Simulation summary

monoclinic Pt₂Ca₂Ge [C2/c] by the bands' velocities (r2SCAN, with PBEsol's spin-orbit correction) -> ħω_p (r2SCAN, incl. any SOC correction) 3.20 eV